Calculated properties

At the DD-PBE0 on HSE06 geometries level, the O-B pair (Oᵢ–B_C) in 4H-SiC in P6₃mc, hexagonal (4H, charge state 0, S = 1/2, hexagonal C site, approximately Cs symmetry) (remark: this charge is never the stable one) shows a sum of B atomic spin populations of 0.42 electrons, a sum of C atomic spin populations of 0.23 electrons, a sum of O atomic spin populations of 0.09 electrons and a sum of Si atomic spin populations of 0.25 electrons.